The point defect La_Ru^0 in double perovskite LiLa2RuO6 (40-atom supercell, referenced to the pure elements) was studied in r2SCAN (remark: not the ground state), where its formation energy equals 0.67 eV.

Mg2Pd3Sn (#12) was studied in HSE06, where its volume per atom equals 16.5 Å3/atom.